Simulation summary

HSE06 on r2SCAN+rVV10 geometries gives HfS2(P-3m1):Nb_Hf 11.1%, 1.7×10²¹ cm⁻³ (bulk layered compound, periodic impurities in the neutral charge state, lattice vectors from r2SCAN+rVV10 before doping, SOC off) (remark: not checked against measurements; its carriers are neither clearly free nor bound) a calculated centre of the lowest majority-spin Nb d defect level in the gap relative to the valence-band edge of 1.05 eV, a calculated bottom of the lowest majority-spin Nb d level in the gap (above the valence band edge) of 1.00 eV, a calculated top of the lowest majority-spin Nb d-derived in-gap level above the valence band maximum of 1.09 eV, a filling of the lowest spin-majority Nb d state in the bandgap of 80 % and a share on Nb of the lowest majority-spin Nb d level in the gap of 59 %.

HSE06 at r2SCAN's lattice predicts that the Ca_Y–H_i complex in cubic Y2O3 (charge 0, C1 symmetry, local vibrational mode: the highest of 3, mainly a stretch of O-H) has a harmonic wavenumber ν̃ of 3510 1/cm.

HSE06 predicts that a near-interfacial germanium vacancy in a SiO2/Si0.75Ge0.25 heterostructure ((110) orientation, Si0.75Ge0.25 strained to match Si) (6.8 Å into the Si0.75Ge0.25 from interface 1, site bonded to 1 Ge + 3 Si, EF at the Si0.75Ge0.25 VBM, vs. Ge) (remark: one site in one model; a nearby site is lower; a lower state of another sort isn't counted; not checked against measurements) has an E_form(q = 0) of 3.68 eV and an E_form(q = -1) of 4.18 eV.

r2SCAN ΔSCF on r2SCAN+rVV10 geometries predicts that a surface Si atom (bonded to O and 2 C, and to O of the adsorbate; 1.2 Å below the adsorbate-free surface's top heavy atom) beside reacted trifluoroacetylacetone (enol) (turned into C6H8F3O2 (with CH3 from the slab, on Si)) on silylated SiO2 (α-cristobalite, (101) face) with 2.4 –OSi(CH₃)₃ and 2.4 residual OH per nm² (at a coverage of 0.61/nm²) (remark: its lab check passed, but had no case like this; one of several forms of this termination; other products may be lower) has a binding energy Eb of the silicon 2p3/2 level with respect to the vacuum level of the surface without adsorbates (calibrated to one measured line) of 106.47 eV, an EB(Si 2p3/2) − EB(substrate Si 2p3/2) of -1.37 eV, an initial-state part of BE(Si 2p3/2) − BE(substrate Si 2p3/2) of -1.12 eV and a screening component of the substrate-referenced silicon 2p3/2 binding-energy shift of -0.25 eV.

r2SCAN+rVV10 gives the band of the C-H stretch of CH3 bonded to N (the lower in wavenumber of 2 such; one mode per cell) at the reacting site after the step SiMe3(NMe2) → SiMe3* + NMe2* on pristine Al(111) slab (lateral cell size 1.1 nm²) (remark: not checked against measurements; the product may have lower forms) an infrared band strength per cell for out-of-plane polarisation of 23 km/mol.

HSE06 ΔSCF on r2SCAN geometries gives the Cd_Ga–Te_P complex in zinc-blende GaP in #216 (charge 0, atom: Ga with 3 P at 2.33 to 2.34 Å and 1 Te at 2.60 Å, 2.6 Å from the defect) (remark: such values missed their lab check, which had only other elements; one k-point can split like atoms by about 0.3 eV) a ΔEB(Ga 2p) relative to the perfect crystal of 0.23 eV.

r²SCAN predicts that an extra Ir atom in amorphous SrTiO3 (charge +1, mean over cells) (remark: a learned potential made the glass) has a Bader charge on the iridium (Ir) atom before migration of 0.50 e, a net spin moment at the initial site of the migration path of 0.0 μ_B, a closest-atom distance from Ir at the starting site for migration of 2.02 angstrom and a glass strain energy at the initial minimum of the migration path of 1.71 eV.

ωB97M-V/SMD//B3LYP-D4 predicts that the intermediate in the aqueous cleavage of the Ge-O bond of Ge(OH)3-OSiH3 (a cluster model of SiGe's oxide) by OH⁻ (1 further explicit water, etchant at 1 mol/L, associative path; at this point: adduct) has a Ge(central)–O(leaving) Wiberg index of 0.49, a partial charge on the central Ge from IAO population analysis of 1.71 e and an IAO partial charge of the leaving oxygen atom of -1.00 e.

PBEsol on HSE06 geometries predicts that the Sc_Si–Ti_Si complex in 4H-SiC in #186 (4H polytype, charge 0, spin 1/2, on the quasi-cubic site of Si and the quasi-cubic site of Si, about C1 symmetry, nucleus: Sc with 4 C at 2.08 to 2.17 Å, part of the defect, 2.17 Å from the atom with the most spin) (remark: transition-metal guests' couplings missed their lab check) has an isotropic component of the ⁴⁵Sc hyperfine interaction of 0.08 MHz and an axial anisotropic part b of the scandium-45 hyperfine tensor (A∥ = a + 2b) of 21.7 MHz.

r2SCAN molecular dynamics predicts that a primary O recoil in InGaZnO4 (layered Ga/Zn-ordered structure (b < a < c), PKA bonded to 2 Ga and 2 Zn, 182-atom supercell, 0 K, recoil about 3° off a bond axis, directed away from that neighbour, 62° from aiming at any bonded neighbour, 102° from the c axis, passing 1.0 Å from the O atom 4.2 Å ahead) (remark: may be off, as a trajectory didn't conserve energy well) has a peak kinetic energy of the most energetic secondary recoil for a primary recoil of 15.7 eV of 1.9 eV.

HSE06 predicts that Sc on Cd's site in zinc-blende CdS in F-43m (with the pure elements as reservoirs) (remark: a hybrid suits this metal reservoir poorly; not checked against measurements) has a ΔHf (EF = E_VBM + Eg/2) of -3.23 eV, a q minimizing the formation energy E_f(q) at EF = Eg/2 above the VBM of 1 e and a formation energy in the +1 charge state with the Fermi level at the valence band maximum of -4.28 eV.

r2SCAN on r2SCAN+rVV10 geometries predicts that a surface Al atom (bonded to 3 N, and to Ru of the adsorbate; 0.3 Å above the adsorbate-free surface's top heavy atom) beside intact adsorbed Ru(EtCp)2 on bare AlN(10-10) (coverage 0.59 per nm²) (remark: partly dissociated, with a bond stretched by over 18%) has a ground-state QTAIM charge of Al of 2.24 e and an Al Bader charge (core-hole state, incl. hole charge) of 1.91 e.